Within harmonic transition-state theory on RPBE//rev-vdW-DF2, the surface reaction MoO₂(CH₃)I* + H* ⟶ MoO₂I* + CH₄* on the Mo(110) slab (remark: a bond is so stretched that an adsorbate may be little more than its pieces; the saddle is only one stage's, and another may be higher; DFT didn't follow the whole path) is found to have a log10 of the backward rate constant in s⁻¹ (300 °C, per site at unit coverages) of 4.6. Within harmonic transition-state theory on r²SCAN+rVV10//rev-vdW-DF2, TaI₅(ad) + Al(CH₃CH(CH₂)CH₃)2(ad) → TaI₄(ad) + Al(CH₃CH(CH₂)CH₃)2I(ad) on Al₃Ta(110) (Al-terminated) (remark: the same calculation in rev-vdW-DF2 missed its lab check on barriers; close to its periodic image, so may depend on the cell's size) is found to have a log10 of the backward rate constant in s⁻¹ (300 °C, per site at unit coverages) of 1.7.